Computed values

cubic Ag3B7O13Br in F-43c by r2SCAN → E_f -1.9 eV atom⁻¹